Al5P2As3 (space group Imm2) by LDA (remark: doubtful: it includes the strain energy of another functional's geometry) => heat of formation -0.54 eV per atom
TiTaPt2AlCu3 (space group Pmm2) by GGA-PBEsol => calculated electronic band gap 0.00 eV
CaCdOS (space group P63mc), +1.5% uniaxial strain along [0001] by MN12-SX => calculated electronic band gap 2.62 eV
NaLiZnTe2 (space group P3m1) by HSE => calculated Eg (direct) 1.771 eV, harmonic mean of the directional hole effective masses 0.446 m0
Pd3NiSn2Sb6 (space group R-3), +1.5% biaxial strain in the (10-10) plane by BEEF-vdW => near-Fermi-level density of states (DOS, window half-width ≈ 0.4 eV) 0.439 states/eV per atom
Ba2HfMoO6 (space group Fm-3m) by GGA-PBEsol => cell volume per atom 13.6 Å³/atom
In5P2Sb3 (space group Immm), +3.38% shear strain between [100] and [001] by r²SCAN => calculated electronic band gap 0.00 eV
TaNbW2 (space group Pmmm), -1.5% biaxial strain in the (001) plane by PBEsol+DMFT => maximum long-time d-shell magnetic moment in the paramagnetic phase 0.054 μ_B, max. instantaneous d moment 1.705 μ_B, quasiparticle mass renormalisation 1.025
LaCo2B2 (space group I4/mmm), -1.5% uniaxial strain along [001] by GGA-PBEsol => cell volume per atom 12.7 Å³/atom
SrBi2TiO6 (space group R3), at 6 GPa by MACE-MPA-0 (machine-learned potential) => cell volume per atom 14.5 Å³/atom
W2RuCo5 (space group Amm2), +3% uniaxial strain along [010], other dimensions held by GGA-PBEsol => calculated electronic band gap 0.00 eV
TcAuF6 (space group R-3) by r²SCAN => D_calc 5.993 g/cc, mean nearest-neighbour distance 1.954 Å, unit-cell edge length a 5.118 Å, lattice parameter c 14.98 Å, mean distance d_avg of the 6 nearest atoms from the Au site 2.370 Å